Calculated properties

| Compound | Case | Theory | Remark | Lattice contribution to thermal conductivity at 300 K including boundary scattering with L_b = 20 nm [W/m-K] | Lattice contribution to thermal conductivity at 300 K including boundary scattering with L_b = 100 nm [W/m-K] | Lattice contribution to thermal conductivity at 300 K including boundary scattering with L_b = 1000 nm [W/m-K] |
|---|---|---|---|---|---|---|
| 4H-silicon carbide | La on the Si site, 1×10²⁰ cm⁻³ defects of charge -1 on quasi-cubic Si sites of the 4H lattice, mean over crystal directions, ignoring scattering by free carriers | PBEsol (partly with r2SCAN force constants) + T-matrix and Boltzmann transport | the same calculation in r2SCAN missed its lab check on dopants that give free carriers; the defect's scattering is probably a little low; from a small supercell, whose images affect the defect strongly | 24.2 | 50.1 | 75.5 |